Simulation summary

We ran GGA-PBEsol on the (11-20) surface of Ir2CoPt [R3m] (6.7 Å film) and found that its surface energy γ is 2.9 J m⁻².
When the (10-10) facet of ZrCoGa [#189] (film thickness 13.9 Å) is calculated with PET-MAD-S 1.6 (machine-learned potential), the surface energy γ is 2.1 J m⁻².
When the (11-20) facet of ordered Cs0.5Rb0.5CdP [#164] (film thickness 6.6 Å) is calculated with PET-MAD-S 1.6 (machine-learned potential), the surface energy γ is 0.5 J m⁻².
We ran r2SCAN+D3(BJ) on the (001) surface of Rh8Sn [I4/mmm] (7.7 Å film) and found that its surface energy γ is 2.8 J m⁻².